Formula  Space group  Case  Theory  Remark  Result
tetragonal InGa₂PBi₂  No. 119  +3% biaxial strain in (001), no Poisson relaxation  PET-OMAD-S (machine-learned potential)  -  energy difference ΔE with respect to the unstrained lattice 14.98 meV/atom; average in-plane stress (σ_xx + σ_yy)/2 (tensile > 0) 2.569 GPa
In3Sn  Cm  -  BLYP  -  min. optical phonon freq. at Γ (imag. as negative) 21.69 cm^-1
tetragonal GeAs₂S₂Te₂  No. 119  -  MACE-MPA-0 (machine-learned potential)  -  mean atomic volume 24 Å³/atom
trigonal GaAlBN₃  No. 156  pressure: 5 GPa  PET-MAD-S 1.6 (machine-learned potential)  -  mean atomic volume 9 Å³/atom
trigonal NbWMo₂S₈  No. 156  -  LDA (VWN)  -  calculated bandgap 0.0 eV
orthorhombic Ge₄S₂SeTe  No. 25  -  rev-vdW-DF2  -  mean atomic volume 23 Å³/atom
SnSeTe  -  freestanding sheet, +3.6% equibiaxial in-plane strain  MACE-MPA-0 (machine-learned potential)  -  energy difference ΔE with respect to the unstrained lattice 20.37 meV/atom; average in-plane stress (tensile positive) 1.783 N/m
tetragonal LiO₄I  No. 88  -  DFT (PBE)  doubtful  directionally averaged hole effective mass (harmonic mean) 8.472 m_e
trigonal ordered AlSe₀.₅S₀.₅  No. 156  P3m1 atomic arrangement with 33% mixed pairs  r2SCAN+D4  doubtful: it includes the strain energy of another functional's geometry  formation energy -0.9 eV atom⁻¹
orthorhombic B₃AlN₂Sb₂  No. 25  -  DFT (PBEsol)  -  formation energy 0.2 eV atom⁻¹
tetragonal Co₂PtNi  No. 123  -  RPBE  -  elastic modulus C12 180.7 GPa; elastic modulus C13 144.6 GPa; elastic modulus C33 282.9 GPa; elastic modulus C44 131.8 GPa; maximum atom-resolved spin moment 1.847 μ_B; Poisson's ratio (Hill) 0.287
tetragonal SbTe₄  No. 124  +1.6% (001) biaxial strain  DFT (PBEsol)  doubtful  density of electronic states g(E) within roughly 0.2 eV on either side of the Fermi level 0.446 states/eV per atom; energy difference ΔE with respect to the unstrained lattice 6.519 meV/atom
AlGa3P3As  Cm  -  HSE06@PBE  -  calculated minimum vertical band gap 2.138 eV
tetragonal ordered Hf₀.₂Zr₀.₈O₂  No. 87  +1.5% biaxial strain in (001), no Poisson relaxation  DFT-LDA  doubtful: the result may have an error that comes from the set-up or the analysis  effective mass of electrons 0.79 m_e
Al3B5N8  Cm  -  r2SCAN meta-GGA  -  shortest B–neighbor distance in the first coordination shell 1.575 Å; d_max from B to its first coordination shell 1.712 Å
NiAs-type NiBi  -  +1% uniaxial strain parallel to [0001]  DFT (PBEsol)  -  min. optical phonon freq. at Γ (imag. as negative) 96.62 cm^-1